DFT results

tetragonal UFe₂P₂ (P4/nmm), +0.5% (001) biaxial strain
functional: PBEsol+SOC
electronic DOS in a window of about ±0.2 eV centered on the Fermi energy: 1.231 states/eV per atom
maximum atom-resolved spin moment: 0.093 μ_B
largest absolute orbital contribution to an atom's magnetic moment: 0.116 μ_B

monoclinic Co₃CuNi₄ (Cm), -3% (001) biaxial strain
functional: DFT (r2SCAN)
electronic DOS in a window of about ±0.2 eV centered on the Fermi energy: 0.868 states/eV per atom
near-E_F spin polarization: -69.54 %
maximum atom-resolved spin moment: 1.974 μ_B
elastic strain energy: 28.79 meV atom⁻¹
average in-plane stress (tensile positive): -15.02 GPa

trigonal Pt₂Mg₃ (P3̄m1)
functional: DFT (r2SCAN)
electronic DOS in a window of about ±0.2 eV centered on the Fermi energy: 0.367 states/eV per atom
shear modulus (VRH average): 41.14 GPa
polycrystalline Young's modulus (Hill): 107.8 GPa
C11: 145.4 GPa
C12: 71.46 GPa
C13: 61.15 GPa

trigonal Ir₃Si₂ (P3̄m1), +1% (0001) biaxial strain
functional: hybrid DFT (HSE06)
electronic DOS in a window of about ±0.2 eV centered on the Fermi energy: 0.168 states/eV per atom

AlB2-type ZrB₂, ε_[0001] = +2%, uniaxial
functional: DFT (PBEsol)
electronic DOS in a window of about ±0.2 eV centered on the Fermi energy: 0.103 states/eV per atom
elastic strain energy: 4.879 meV atom⁻¹
uniaxial stress (+ tensile, − compressive): 7.774 GPa

orthorhombic Ti₂MoGe₂Si₄ (C222), +0.75% (100) biaxial strain
functional: DFT (PBEsol)
electronic DOS in a window of about ±0.2 eV centered on the Fermi energy: 0.310 states/eV per atom
elastic strain energy: 2.027 meV atom⁻¹
average in-plane stress (tensile positive): 3.021 GPa

tetragonal MgTaOs₂ (P4/mmm)
functional: hybrid DFT (HSE06)
electronic DOS in a window of about ±0.2 eV centered on the Fermi energy: 0.511 states/eV per atom
average v_F: 5.236 10⁵ m/s
shear modulus (VRH average): 111.3 GPa
polycrystalline Young's modulus (Hill): 284.9 GPa
C11: 414.3 GPa
C12: 164.2 GPa

tetragonal MgPdAu₆ (I4/mmm), -2.4% (001) biaxial strain
functional: DFT (r2SCAN)
electronic DOS in a window of about ±0.2 eV centered on the Fermi energy: 0.269 states/eV per atom
average in-plane stress (tensile positive): -2.846 GPa

RhCo7 (P-6m2), -2.4% biaxial strain in the (11-20) plane
functional: DFT (r2SCAN)
electronic DOS in a window of about ±0.2 eV centered on the Fermi energy: 0.733 states/eV per atom
near-E_F spin polarization: -61.72 %
maximum atom-resolved spin moment: 1.960 μ_B
elastic strain energy: 10.06 meV atom⁻¹
average in-plane stress (tensile positive): -3.821 GPa

tetragonal CeFeSi (P4/nmm)
functional: DFT (PBEsol)
remark: doubtful
electronic DOS in a window of about ±0.2 eV centered on the Fermi energy: 1.671 states/eV per atom
near-E_F spin polarization: 29.66 %

orthorhombic NbW₃C₄ (Fmm2)
functional: DFT (r2SCAN)
electronic DOS in a window of about ±0.2 eV centered on the Fermi energy: 0.335 states/eV per atom

orthorhombic PtPdHgIn (Pmmm), at p = 4 GPa
functional: DFT (PBEsol)
electronic DOS in a window of about ±0.2 eV centered on the Fermi energy: 0.432 states/eV per atom
average v_F: 6.656 10⁵ m/s

monoclinic Sb₃AsSeS₂ (Cm), lattice fixed to that of Tl₃AsSeS₂
functional: r2SCAN+rVV10
electronic DOS in a window of about ±0.2 eV centered on the Fermi energy: 0.168 states/eV per atom

Mg4CuPdGe2 (P-6m2), +2% uniaxial strain along [1-100]
functional: DFT (LDA)
electronic DOS in a window of about ±0.2 eV centered on the Fermi energy: 0.357 states/eV per atom

trigonal TiSnTaS₆ (P3m1), ε_[112̄0] = +0.5%, uniaxial
functional: HSE06+D3(BJ)
electronic DOS in a window of about ±0.2 eV centered on the Fermi energy: 0.228 states/eV per atom
elastic strain energy: 0.205 meV atom⁻¹
uniaxial stress (+ tensile, − compressive): 0.729 GPa

β1-Cu₃Al (Fm3̄m), under uniaxial strain of +1% in the [111] direction, other dimensions fixed
functional: MS1
electronic DOS in a window of about ±0.2 eV centered on the Fermi energy: 0.260 states/eV per atom
average v_F: 12.00 10⁵ m/s
elastic strain energy: 0.306 meV atom⁻¹
uniaxial stress (+ tensile, − compressive): 3.151 GPa

NbIr3Ga2 (P4/mmm), at 5 GPa
functional: r2SCAN-L
electronic DOS in a window of about ±0.2 eV centered on the Fermi energy: 0.286 states/eV per atom

infinite-layer SrCuO₂, ε_[001] = +1.5%, uniaxial
functional: rMS-RPBEl
electronic DOS in a window of about ±0.2 eV centered on the Fermi energy: 0.177 states/eV per atom
average v_F: 6.898 10⁵ m/s
elastic strain energy: 1.323 meV atom⁻¹
uniaxial stress (+ tensile, − compressive): 2.278 GPa

tetragonal CeY₂In₃ (P4/mmm)
functional: hybrid DFT (HSE06)
electronic DOS in a window of about ±0.2 eV centered on the Fermi energy: 0.481 states/eV per atom
near-E_F spin polarization: 10.93 %
maximum atom-resolved spin moment: 1.195 μ_B

tetragonal Fe₂Co₅Zn (I4/mmm)
functional: optPBE-vdW
electronic DOS in a window of about ±0.2 eV centered on the Fermi energy: 0.965 states/eV per atom
near-E_F spin polarization: -69.23 %
maximum atom-resolved spin moment: 2.642 μ_B

trigonal Hf₃ZrN₂Te₂ (P3m1)
functional: hybrid DFT (HSE06)
electronic DOS in a window of about ±0.2 eV centered on the Fermi energy: 0.333 states/eV per atom

hexagonal CrN (P6₃/mmc), under uniaxial strain of -3% in the [11̄00] direction, other dimensions fixed
functional: DFT (PBEsol)
electronic DOS in a window of about ±0.2 eV centered on the Fermi energy: 0.631 states/eV per atom
elastic strain energy: 15.80 meV atom⁻¹
uniaxial stress (+ tensile, − compressive): -22.28 GPa

Fe2InSi (P4/mmm)
functional: DFT (PBEsol)
electronic DOS in a window of about ±0.2 eV centered on the Fermi energy: 0.997 states/eV per atom
average v_F: 2.423 10⁵ m/s
near-E_F spin polarization: -49.50 %
shear modulus (VRH average): 81.35 GPa
polycrystalline Young's modulus (Hill): 207.2 GPa
C33: 172.8 GPa

monoclinic MnTaSe₃ (P2₁/m), at p = 1 GPa
functional: rVV10
electronic DOS in a window of about ±0.2 eV centered on the Fermi energy: 0.533 states/eV per atom
maximum atom-resolved spin moment: 3.136 μ_B